First-principles data

## hexagonal gallium nitride, point defect Mg_Ga
HSE results
r_min(Mg–N), charge state q = 0: 2.03 angstrom
displacement of Mg from the lattice site in charge state 0: 0.01 angstrom

## w-AlN:In with In at 25% of cation sites, filling adjacent (0001) cation layers successively, supercell of Al36In12N48, σij = 0 for all components
r²SCAN+rVV10 results
remark: this method missed its lab check
εxx^∞ (x ⊥ c): 4.83
optical dielectric constant along the c-axis: 5.13

## F on O's site in amorphous InGaZnO4 (cooled at 270 K/ps), at an O site originally bonded to Ga at 1.80 Å, In at 2.16 Å, In at 2.17 Å, Fermi level at the conduction band minimum, against ½F2 and ½O2
HSE results
remark: a learned potential made the glass; not checked against measurements; one site in one model
formation energy in charge state +1: -0.38 eV
formation energy in charge state -1: 0.10 eV

## (101)-oriented alpha-cristobalite SiO2 with 4.9 Q3 Si-OH surface sites per nm², band of the bend of OH bonded to Hf and Si (mixed with the wag of NH2 bonded to Hf and N; 2 modes per cell) at the reacting site after the step O-HfCl3* + N2H4 → O-HfCl2(NHNH2)* + HCl (earlier: HfCl4 binds at O-H and loses Cl as HCl), simulation cell of 1.6 nm²
r²SCAN+rVV10 results
remark: such values missed their lab check in r2SCAN+rVV10; the product may have lower forms
harmonic band position averaged over modes with intensities as weights: 1059 cm⁻¹

## fluorinated monoclinic HfO2(-111), with 18.3 F per nm², reaction Hf(py)* + 4 F* → Hf vacancy + HfF4(py)(g) (py = pyridine) at a top Hf atom (originally bonded to already come out onto the surface, 6.3 Å from its site, and has 6 F), in a rebuilt form of the surface, 1.31 nm² cell
RPBE//r²SCAN+rVV10 results
remark: not checked against measurements; the surface has many rebuilt forms, and lower ones may exist; the surface is metastable, as it has a lower form
E_des of the etch product: 0.15 eV

## bare β-Si3N4(0001), reaction InMe3 → InMe2* + Me* (dissociative adsorption), 1.50 nm² cell
rev-vdW-DF2//r²SCAN+rVV10 results
remark: not checked against measurements; other bonds change too
reaction energy ΔEr with respect to the isolated reactants: -5.61 eV

## gas-phase dissociative ionization e⁻ + Sn(iPr)(NMe2)3 → Sn(iPr)(NMe2)2⁺ + NMe2 + 2 e⁻
r²SCAN-D4//ωB97X-D3(BJ) results
remark: not checked against measurements
thermodynamic threshold (T = 0 K): 8.16 eV

## wz-GaN with a cation-site Y concentration of 8.33%, (0001)-oriented film at +2% epitaxial strain, biaxial, one Ga44Y4N48 special quasirandom structure, uniform switching through the hexagonal layered (h-BN-type) phase
r²SCAN+rVV10 results
remark: this method missed its lab check; real films switch at far lower fields
homogeneous-switching coercive field from the path's steepest slope, forward: 34.4 MV/cm
intrinsic coercive field from the maximum slope of the switching path, backward: 34.4 MV/cm

## amorphous indium gallium oxide with an atomic In:Ga ratio of 3:1, O atom (bonded to 4 In; 3.51 Å from the defect) at an O vacancy (charge +2; the missing O was bonded to 3 In; nearest metals In at 2.2 Å, In at 2.3 Å, In at 2.3 Å, In at 3.6 Å and In at 3.6 Å)
HSE06 on r²SCAN geometries results
remark: such values missed their lab check; a learned potential made the glass
electric quadrupole coupling constant C_Q of the O-17 nucleus: 1.52 MHz

## the second intermediate in the aqueous cleavage of the Si-O bond of Si(OH)2(O⁻)-OSiH3 (a cluster model of SiO2 in an alkali) by acid hydrolysis with H3O⁺, 3 further explicit waters, etchant at 1 mol/L, associative path; at this point: adduct
B3LYP-D4/C-PCM results
length of the Si–O bond to the leaving group: 1.758 angstrom

## dysprosium-doped ZrO2, monoclinic P21/c polymorph, 6.25% cation-site substitution, 1.56% of O sites vacant as compensation, fully relaxed Zr30Dy2O63 supercell, one special quasi-random structure
r²SCAN+rVV10 results
remark: not checked against measurements
shortest lattice parameter of the pseudocubic cell: 5.168 angstrom
length of the middle pseudocubic axis: 5.232 angstrom
longest edge of the pseudocubic cell: 5.326 angstrom

## an isolated pair of neutral Rb and Lu atoms, lowest electronic state found, spin-unrestricted
scalar-relativistic r²SCAN results
remark: spin-contaminated, so the true ground state's may differ
number of excess majority-spin electrons at a distance of 1.2 Å: 0.00
number of excess majority-spin electrons at a distance of 1.3 Å: 0.00
number of excess majority-spin electrons at a distance of 1.4 Å: 0.00
number of excess majority-spin electrons at a distance of 1.5 Å: 0.00

## H_N in free-standing monolayer h-BN
r²SCAN+rVV10 + spin-orbit coupling results
remark: such values missed their lab check
trap level Et − Ev (2+/+): -1.02 eV
vacuum-aligned ε(+2/+1): -7.07 eV
trap level Et − Ev (+/0): -0.19 eV
vacuum-aligned ε(+1/0): -6.23 eV
trap level Et − Ev (0/-): 4.86 eV
vacuum-aligned ε(0/-1): -1.19 eV

## aqueous [MoO2F4]²⁻ ion, S = 0 state in an octahedral environment
ωB97M-V/SMD//B3LYP-D4 with 12 explicit outer waters results
total charge on the outer waters from IAO population analysis: -0.37 e

## antipolar orthorhombic (Pbca) Hf0.5Zr0.5O2 with Ca on 3.12% of the cation sites and compensating vacancies on 1.56% of the O sites, clamped to the polar phase's (111) plane at 0% biaxial strain, in its own lowest orientation, one quasi-random Zr16Hf15CaO63 cell
LDA results
remark: not checked against measurements
energy relative to the polar orthorhombic Pca2_1 film: -12.6 meV per formula unit

## e + SnH2(AsH3) → H + SnH(AsH3)+ + 2e (dissociative ionization, gas phase)
r²SCAN-D4//ωB97X-D3(BJ) results
remark: not checked against measurements
thermodynamic threshold (T = 0 K): 9.18 eV

## CH2C(CH2)CH2O* decomposition to tmm* and O* over Ru(10-11), tmm: trimethylenemethane
rev-vdW-DF2 results
remark: not checked against measurements
energy change of the surface reaction, each species adsorbed on its own: -1.08 eV

## SrHg2 (Imma, #74), r2SCAN-optimized geometry with lattice parameters a < b < c
LAK results
resistivity–mean free path product for transport along a, constant-λ approximation: 18.4 ×10⁻¹⁶ Ω m²
ρ₀λ product along b (constant mean free path approximation): 17.8 ×10⁻¹⁶ Ω m²
ρλ along the c axis at constant λ: 19.6 ×10⁻¹⁶ Ω m²
constant-mean-free-path ρλ (harmonic mean over the three principal axes): 18.6 ×10⁻¹⁶ Ω m²

## NiAs-type CuSn (P63/mmc), averaged over orientations, single crystal with fully diffuse surfaces
PBEsol + a Boltzmann size-effect model results
remark: not checked against measurements; its bulk resistivity comes from a calculation that missed its lab check
electrical resistivity as a 5 nm thin film at 295 K: 13.6 uOhm cm
electrical resistivity as a 10 nm thin film at 295 K: 9.72 uOhm cm
electrical resistivity as a 20 nm thin film at 295 K: 7.57 uOhm cm
electrical resistivity as a 50 nm thin film at 295 K: 6.22 uOhm cm

## gas-phase dissociation AlMe(NMe3) → AlMe + NMe3
B2GP-PLYP-D3(BJ)//ωB97X-D3(BJ) results
remark: not checked against measurements
dissociation energy at 0 K: 0.56 eV

## the aqueous cleavage of the Sn-O bond of Sn(CH3)(OH)2-OSn(OH)2CH3 (a cluster model of a tin-oxo resist) by water, 3 further explicit waters, in pure water, hydrolysis
r²SCAN-D4/SMD//B3LYP-D4 results
remark: this method missed its lab check; includes the metal's uptake of water; the metal may hold too few waters; forms with a further bridge, which can be much lower, were left out
Gibbs energy change ΔG for forming the prereaction complex from the separated reactants at 25 °C: -2.6 kJ mol⁻¹
Gibbs energy of the activated complex for tin–oxygen bond rupture minus that of the isolated reactants at 25 °C: 12.6 kJ mol⁻¹
product-complex free energy at 25 °C, referenced to the free reactants: 2.7 kJ mol⁻¹

## near-interfacial V_In defect containing 2 added H atoms, a-HfO2 on a-In3GaZn2O8, 3.2 angstroms inside the In3GaZn2O8 (amorphous) from interface 1
TASK results
remark: one site in one model; one charge is only metastable; the glass itself may hold the carrier; the passivant doesn't stay bonded at the defect; the same calculation in HSE06 missed its lab check
trap energy ET − EV for the +1/0 transition, with respect to the a-In3GaZn2O8 valence band: -0.47 eV
trap energy ET − EV for the +1/-1 transition, with respect to the a-In3GaZn2O8 valence band: -0.38 eV

## Zr adatom on Al-terminated D023 Al3Zr(101), bulk-terminated, minimum-surface-energy termination
GGA-PBEsol results
remark: the same calculation in r2SCAN missed its lab check on pure metals' adatoms; its lowest form is Zr on Al's site plus Al adatom; a lower path may exist; uses lower magnetic states in which it wasn't relaxed
migration energy Em for motion along [010]: 1.34 eV
Arrhenius activation energy for diffusion (formation + migration) in direction [010], stoichiometric material at 300 °C: 2.97 eV
energy barrier for migration parallel to [010] from the lowest metastable minimum on the path: 0.72 eV
migration energy perpendicular to [010]: 2.04 eV
Arrhenius activation energy for diffusion (formation + migration) at right angles to [010], stoichiometric material at 300 °C: 3.67 eV
saddle-point energy for migration across [010] relative to the path's lowest metastable state: 1.43 eV

## the gas-phase dissociative electron attachment e⁻ + SeMe(SH) → SeMe + SH⁻
B2GP-PLYP-D3(BJ)//ωB97X-D3(BJ) results
remark: not checked against measurements
thermodynamic threshold (T = 0 K): 0.16 eV

## acetic acid adsorbed on Si(111), with one Cl on each top Si atom, molecularly adsorbed at 0.87 per nm²
r²SCAN+rVV10 results
substrate deformation energy E_def,sub: 0.00 eV
distortion energy of the adsorbate, E_dist,ads: 0.00 eV
adsorbate-slab interaction energy, excluding deformation energies: -0.25 eV
change in nonlocal dispersion energy on adsorption: -0.16 eV

## free pair of neutral phosphorus and gallium atoms, ΔE = E_pair − ΣE_atom, lowest electronic state identified
scalar-relativistic MP2 results
remark: not checked against measurements
pair potential V(r) at r = 0.5 Å: 913.5 eV
pair potential V(r) at r = 0.6 Å: 517.6 eV
pair potential V(r) at r = 0.7 Å: 289.9 eV
pair potential V(r) at r = 0.8 Å: 168.9 eV
pair potential V(r) at r = 0.9 Å: 103.3 eV
pair potential V(r) at r = 1 Å: 65.64 eV

## gaseous La(OiPr)3
PBE0-D3(BJ) results
La-O bond length (central atom to ligand): 2.140 angstrom
q(La) of the central atom, IAO: 1.22 e
net Bader charge on the La center: 2.14 e

## host-network oxygen near the interface of a-InGa3Zn2O8 covered by a-HfO2, 2.0 Å into the amorphous HfO2 from interface 1, total charge +1, reaction: O-H → H on another O, sought towards the channel's middle
HSE06 + transition-state theory with a kT/h prefactor results
remark: one path at one site in one model; the reactants have a lower arrangement; not checked against measurements
log10(k_forward [s⁻¹]), ZPE included, at 125 °C: 10.0
log10(k_forward [s⁻¹]), ZPE included, at 400 °C: 11.4

## ideal flat PtSi(010) surface in the MnP-type phase, free of adsorbates, (1×1) slab
PBEsol + Boltzmann transport results
remark: the same calculation in r2SCAN missed its lab check on pure metals
diffusivity of surface scattering, 1 - p (0 if perfectly specular): 0.283
surface-scattering contribution to the resistivity–thickness product per surface, thick-film limit, averaged over current directions: 8.47 μΩ cm nm
surface-scattering contribution to the resistivity–thickness product per surface, thick-film limit, current along [100]: 10.78 μΩ cm nm
surface-scattering contribution to the resistivity–thickness product per surface, thick-film limit, current along [001]: 6.18 μΩ cm nm
surface diffuseness 1 − p of the unrelaxed structure (0 = fully specular): 0.280
slope of film resistivity versus inverse thickness per surface, thick-film limit, if surface scattering were fully diffuse: 29.93 μΩ cm nm

## niobium monosulfide (P-6m2, #187), (11-20)-oriented single crystal, current in the (11-20) plane at 90° to [0001], completely diffuse boundary scattering at the surfaces
r²SCAN + a Boltzmann size-effect model results
remark: not checked against measurements; its bulk resistivity comes from a calculation that missed its lab check
electrical resistivity as a 5 nm thin film at 295 K: 31.9 uOhm cm
electrical resistivity as a 10 nm thin film at 295 K: 27.3 uOhm cm
electrical resistivity as a 20 nm thin film at 295 K: 25.1 uOhm cm

## cubic SiC (3C, F-43m) with 3.7% of the carbon atoms replaced by arsenic (1.8×10²¹ cm⁻³), without spin-orbit coupling, periodic arrangement of neutral dopant atoms, undoped bulk r2SCAN cell dimensions
HSE06 on r²SCAN geometries results
remark: not checked against measurements
ΔE_VBM (doped minus undoped, host cores aligned): 0.139 eV
valence-band-edge spectral weight after doping: 80 %
percentage contribution of arsenic to the valence band maximum (VBM): 14 %
change in CBM energy due to doping, with the host atom cores as reference: -0.206 eV
spectral weight retained by the conduction band edge: 98 %
atom-projected weight of As at the conduction band edge EC: 3.1 %

## first transition state (TS1) for breaking the Si-N bond of the Si3N4 model cluster Si(NH2)2(OH)-N(SiH3)2 with HF in water, 3 further explicit waters, etchant at 1 mol/L, associative path; at this point: Si-F forms
ωB97M-V/SMD//B3LYP-D4 results
Wiberg bond index of the Si–N bond to the leaving group: 0.75
IAO-derived charge of the silicon center: 1.80 e
IAO charge q(N) of the leaving atom: -1.33 e
forming-bond Si–F Wiberg index: 0.09